First-principles data

Task: estimate the r²SCAN+rVV10 result for Ag3Br2Cl [P3m1].
Answer: mean atomic volume 28 Å^3/atom